Q: What does DFT-r2SCAN give for Al3Si in Pmma?
A: The density ρ is 2.65 g/cm3, the signed distance to the hull of all other phases (positive above) is 40 meV/atom, the cohesive energy (E_coh) is 3.82 eV atom⁻¹ and the DOS at the Fermi level is 0.29 per eV per atom.

Task: estimate the DFT-r2SCAN result for X1-gadolinium orthosilicate.
Answer: compression modulus 138 GPa

Task: estimate the r2SCAN+rVV10 result for Li2C2O4·8H2O in P-1.
Answer: calculated E_gap 3.99 eV

Task: estimate the DFT-r2SCAN result for Co2SbTe in P-6m2 (remark: the crystal is unstable).
Answer: exothermicity of reaction with solid S 1.48 eV per S atom

Q: What does DFT-r2SCAN give for InCuCo2MnSi in P4/nmm?
A: The volume per atom is 13.5 A^3/atom.

Q: What does DFT-r2SCAN give for Mn5Ir3Pd4 in P4/mmm?
A: The E_f is -0.27 eV atom⁻¹.

Task: estimate the DFT-r2SCAN result for VInO3 in Pm-3m.
Answer: density ρ 6.39 g/cm3, signed distance to the hull of all other phases (positive above) 355 meV/atom, cohesive energy (E_coh) 5.02 eV atom⁻¹ and DOS at the Fermi level 0.44 per eV per atom

Q: What does HSE06+D3 give for CuAg3TeS in I41md?
A: The total magnetic moment per atom is 0.00 μ_B/atom.